First-principles data

| Compound | Space group | Case | Method | Result |
|---|---|---|---|---|
| trigonal tin silicide SnSi$_5$ | P3m1, trigonal | +2.4% [0001]/[11-20] shear strain | PBEsol | lowest zone-center optical phonon frequency (negative if imaginary) 64.52 cm⁻¹ |
| rhombohedral magnesium zinc selenide MgZnSe$_2$ | R-3m, rhombohedral | pressurized to 1.5 GPa | PET-MAD-S 1.6 (machine-learned potential) | lowest zone-center optical phonon frequency (negative if imaginary) 71.94 cm⁻¹ |
| trigonal W-Nb compound WNb$_2$ | P-3m1, trigonal | -0.5% (0001) biaxial strain | PET-OMAD-S (machine-learned potential) | lowest zone-center optical phonon frequency (negative if imaginary) 129.9 cm⁻¹ |
| Hf2Si2SeS | P4mm | - | MACE-MPA-0 (machine-learned potential) | lowest zone-center optical phonon frequency (negative if imaginary) 92.31 cm⁻¹ |
| orthorhombic V$_2$Si$_3$Ge | Amm2, orthorhombic | - | PET-OMAD-S (machine-learned potential) | lowest zone-center optical phonon frequency (negative if imaginary) 176.3 cm⁻¹ |
| half-Heusler MgLiP | - | - | PBEsol | lowest zone-center optical phonon frequency (negative if imaginary) 307.2 cm⁻¹; relative permittivity ε$_r$ (electronic contribution, averaged over directions) 7.018; n$_∞$ (orientational average) 2.649; n$_e$ − n$_o$ 0.000 |
| trigonal hafnium titanium vanadium nitride HfTiVN$_3$ | P-3m1, trigonal | - | PET-OMAD-S (machine-learned potential) | lowest zone-center optical phonon frequency (negative if imaginary) 89.76 cm⁻¹ |
| trigonal scandium copper gallium oxide ScCu$_2$GaO$_4$ | P-3m1, trigonal | - | SevenNet-l3i5 (machine-learned potential) | lowest zone-center optical phonon frequency (negative if imaginary) 53.07 cm⁻¹ |